compound, case, functional, remark, result
4H-SiC, "Mg–Si defect pair (Mg_Si–Si_C), on the quasi-cubic site of C and the quasi-cubic site of Si, net spin 0 μB at charge 0 and 1 μB at charge -1", HISS, -, "configuration coordinate displacement ΔQ for the 0/-1 transition 1.20 amu^½ Å; max. atomic displacement, 0/-1 0.16 angstrom"
B substituting for Si at the coincidence interface of Si-terminated NiSi2(111) with N-terminated TiN(111), "substituting for Si 0.6 Å from the interface plane, one solute atom per 0.88 nm², matched at 7:12 surface cells, rotated by 10.9°, TiN strained by -2.8% and -2.8%", DFT (r2SCAN), "not checked against measurements; an idealized interface, with no sites tried inside the TiN; the solute relaxes over 1 Å off that site", "solute binding energy relative to a substitutional site in bulk NiSi2, negative if bound -0.70 eV"
gas-phase oxidative addition TaHCp2 + HI → TaH2Cp2I, -, collision theory for hard spheres 5 Å across, "not checked against measurements; no saddle was found, and the real rate may be far lower; needs a change of spin, so may be far slower; may be far slower at low pressure", upper limit on log10 of the high-pressure limiting rate coefficient in cm³ molecule⁻¹ s⁻¹ for the singlet channel at 100 °C -9.6; upper limit on log10 of the high-pressure limiting rate coefficient in cm³ molecule⁻¹ s⁻¹ for the singlet channel at 200 °C -9.6; upper limit on log10 of the high-pressure limiting rate coefficient in cm³ molecule⁻¹ s⁻¹ for the singlet channel at 300 °C -9.5; upper limit on log10 of the high-pressure limiting rate coefficient in cm³ molecule⁻¹ s⁻¹ for the singlet channel at 400 °C -9.5
polar Pca2₁ phase of HfO2 with 6.25 cat.% La and compensating vacancies on 1.56% of O sites, "(001) layer under equibiaxial strain of 0%, one Hf30La2O63 special quasi-random cell, domain-wall-free switching with interchange of spacer and polar sublayers", DFT-PBEsol, not checked against measurements, "ΔEsw (switching barrier) 40.9 meV per formula unit; total energy change on polarization reversal with the dopant configuration frozen 28.7 meV per formula unit; ½ΔP on switching, c-axis component 47.3 μC/cm²"
"amorphous mixed oxide of indium, gallium and zinc in the atomic proportions 1:3:6", "Zn atom (bonded to 4 O; 1.98 Å from the defect) at an O vacancy (charge +2; the missing O was bonded to 1 In and 3 Zn; nearest metals Zn at 2.0 Å, Zn at 2.0 Å, In at 2.4 Å, Zn at 2.5 Å and Zn at 2.9 Å)", DFT (r2SCAN), "not checked against measurements; a learned potential made the glass; without the cell's charged background, about 0.2 eV higher per unit of positive charge; with the core hole its sign may differ", "initial-state Zn 1s core-level shift (CLS) from the mean Zn binding energy in the defect-free film -0.06 eV; Zn 1s binding energy shift without final-state effects, relative to the same atom in the absence of the defect -0.07 eV"
"gallium zinc oxide (amorphous, 5 Ga per 1 Zn)", "Ga atom (bonded to 4 O; to 5 O without the defect; 3.89 Å from the defect) at an O vacancy (charge +2; the missing O was bonded to 2 Ga and 1 Zn; nearest metals Ga at 2.1 Å, Ga at 2.5 Å, Zn at 2.6 Å, Ga at 2.9 Å and Ga at 3.3 Å)", DFT (r2SCAN), "not checked against measurements; a learned potential made the glass; includes a lasting rearrangement of the glass; without the cell's charged background, about 0.2 eV higher per unit of positive charge; with the core hole its sign may differ", "initial-state Ga 1s core-level shift (CLS) from the mean Ga binding energy in the defect-free film 0.68 eV; Ga 1s binding energy shift without final-state effects, relative to the same atom in the absence of the defect 0.51 eV"
Nb(110) bearing 3.3 terrace F per nm², "etch step *NbF + *F → NbF2(g) (the Nb is an adatom, and takes F from the terrace), surface unit cell of 1.23 nm²", r²SCAN+rVV10, not checked against measurements; the open-shell product is less sure, E_des of the gaseous product 4.55 eV
β-Si3N4(0001) with 6.0 NH2 and 6.0 NH per nm², "surface N atom (bonded to H and Si, and to Sb of the adsorbate; accepting an H bond from N, donating an H bond to N; level with the adsorbate-free surface's top heavy atom) beside the adsorbed product of the step N-H* + Sb(NMe2)3 → N-Sb(NMe2)2* + HNMe2, coverage 0.67 per nm²", r²SCAN ΔSCF on r²SCAN+rVV10 geometries, "its lab check passed, but had no case like this; the product may have lower forms", ΔBE_initial(N 1s) vs. substrate peak 0.65 eV